First-principles data

Formula	Symmetry	Theory	Result
Cu<sub>3</sub>Ta<sub>14</sub>S<sub>24</sub>	P1	r2SCAN	mean atoms-in-molecules (AIM) charge on Cu 0.57 e; mean atoms-in-molecules (AIM) charge on Ta 1.65 e; mean atoms-in-molecules (AIM) charge on S -1.04 e
Mg<sub>4</sub>ZnSn<sub>3</sub>	P4/mmm	r2SCAN	electronic density of states at the Fermi level N(E<sub>F</sub>) 0.36 per eV per atom
Mg<sub>4</sub>Ag<sub>2</sub>Au<sub>3</sub>	C2/m	r2SCAN	C11 144 GPa; C12 68.5 GPa; C13 51.1 GPa; C22 143 GPa; C23 50.6 GPa; C33 161 GPa
CaTi<sub>3</sub>O(PO<sub>4</sub>)<sub>3</sub>	P2<sub>1</sub>/m	r²SCAN+U	magnetization 0.047 T
MgHfAs<sub>2</sub>	R-3m	r2SCAN	N(E<sub>F</sub>) with SOC 0.15 per eV per atom
Rh<sub>5</sub>Ga<sub>2</sub>Ge	Pbam	r2SCAN	Rh 4d PDOS per atom integrated over occupied states 8.3; centroid of the occupied Rh 4d PDOS (E<sub>F</sub> = 0) -2.66 eV; Ga 4s PDOS per atom integrated over occupied states 1.1; centroid of the occupied Ga 4s PDOS (E<sub>F</sub> = 0) -7.44 eV; Ga 4p PDOS per atom integrated over occupied states 2.0; centroid of the occupied Ga 4p PDOS (E<sub>F</sub> = 0) -4.06 eV
TaP	P-6m2	r2SCAN	mean Bader atomic volume of tantalum 14.0 Å3; mean Bader atomic volume of phosphorus 17.6 Å3
NbRuTe	R-3m	r²SCAN+rVV10	bandwidth of hyperbolic dispersion 0.02 eV; average interband ε₂ between 800 and 2500 nm 3.3
Y2MnGaC	P4/mmm	r2SCAN	E<sub>form</sub> -0.53 eV per atom
Y<sub>3</sub>Ru	Pnma	r2SCAN	mean atomic volume 26.9 Å3/atom
Rb<sub>4</sub>SrMn<sub>3</sub>F<sub>12</sub>	Im-3m	r²SCAN+U	electron density-of-states effective mass 0.50 mₑ; N<sub>C</sub> (300 K) 8.8e+18 per cm³; ΔE to next CB (same spin) 1.47 eV; hole effective mass m<sub>p</sub>* 4.9 mₑ; density of states effective mass of holes 11 mₑ; effective valence band density of states (300 K) 8.9e+20 per cm³
Cs2Pd2Au	R-3m	r²SCAN+rVV10	E<sub>form</sub> -0.14 eV per atom
Rb<sub>2</sub>GeAs<sub>2</sub>	Ibam	r²SCAN+rVV10 shifted to the HSE06 gap	n<sub>∞</sub> 2.52; ε<sub>∞</sub> 6.37; optical constant n at 589 nm 3.02; long-wavelength refractive-index anisotropy 0.402; optical anisotropy Δn (589 nm) 0.482; photon energy hν at the 1 per micron onset of direct absorption 1.93 eV
CoGaWO6	P42nm	r²SCAN+U	energy separation ΔE to the next valence band 0.00 eV
Pu<sub>2</sub>Cl<sub>3</sub>F<sub>2</sub>	C2/m	r²SCAN+U	mean atoms-in-molecules (AIM) charge on Pu 1.94 e; mean atoms-in-molecules (AIM) charge on Cl -0.76 e; mean atoms-in-molecules (AIM) charge on F -0.80 e
Ca<sub>3</sub>CuAu	C2/m	r2SCAN	bulk modulus B<sub>0</sub> 34 GPa